Calculated properties

When the (100) tetragonal BaZn$_{2}$Sb$_{2}$ surface [No. 129] (7.6 Å thick film) is calculated with PBEsol, the surface energy is 0.47 J/m². We ran HSE06 on a (10-10) film of MnNi5 (about 7 Å thick ({11-20} on the underlying hexagonal axes), with Pd for the outermost Ni) and found that its net moment is 1.17 μB per atom.